DFT results

- C₁₁H₁₂FIN₄O₃ (space group No. 1), at 1 GPa: r2SCAN+D3(BJ) lowest optical phonon at the zone centre (negative if imaginary) 49.55 cm⁻¹
- C₅H₃Cl₂HgI₂P (space group No. 15): MACE-MPA-0+D3(BJ) (machine-learned potential) lowest optical phonon at the zone centre (negative if imaginary) 11.08 cm⁻¹
- BaPbRuGe2 (space group I4mm): hybrid DFT (HSE06) lowest optical phonon at the zone centre (negative if imaginary) 61.58 cm⁻¹
- PbTe (space group No. 186), on the lattice of HgTe: DFT (r2SCAN) lowest optical phonon at the zone centre (negative if imaginary) -43.46 cm⁻¹
- monoclinic benzene (C₆H₆) (space group No. 14), at 1.5 GPa: r2SCAN+D3(BJ) lowest optical phonon at the zone centre (negative if imaginary) 53.12 cm⁻¹
- Ni₂IrSi₄ (space group No. 166): GFN1-xTB (tight binding) lowest optical phonon at the zone centre (negative if imaginary) 62.00 cm⁻¹
- Hg₃STe₂ (space group No. 156): PET-OMAD-S (machine-learned potential) lowest optical phonon at the zone centre (negative if imaginary) 12.44 cm⁻¹
- In5Ga2SbN8 (space group P3m1): MACE-MPA-0 (machine-learned potential) lowest optical phonon at the zone centre (negative if imaginary) 22.37 cm⁻¹
- ordered SrAuP₀.₅As₀.₅ (space group No. 187): MACE-MPA-0 (machine-learned potential) lowest optical phonon at the zone centre (negative if imaginary) 53.27 cm⁻¹
- CoRu₇ (space group No. 166): SevenNet-0 (machine-learned potential) lowest optical phonon at the zone centre (negative if imaginary) -72.11 cm⁻¹
- AlNi₃Co₄ (space group No. 10): MACE-MPA-0 (machine-learned potential) lowest optical phonon at the zone centre (negative if imaginary) 99.12 cm⁻¹
- ReLi₂Cl₆ (space group No. 162): rVV10 (remark: not the ground state) lowest optical phonon at the zone centre (negative if imaginary) 86.43 cm⁻¹
- GaHg₃Sr₄ (space group No. 25): hybrid DFT (HSE06) lowest optical phonon at the zone centre (negative if imaginary) 29.09 cm⁻¹
- CoScF₆ (space group No. 148): PET-OMat-S (machine-learned potential) lowest optical phonon at the zone centre (negative if imaginary) 96.85 cm⁻¹
- Zr8C4O (space group P-4m2): SevenNet-0 (machine-learned potential) lowest optical phonon at the zone centre (negative if imaginary) 88.99 cm⁻¹
- BaKTeF (space group No. 129): PET-MAD-S 1.6+D3(BJ) (machine-learned potential) lowest optical phonon at the zone centre (negative if imaginary) 55.02 cm⁻¹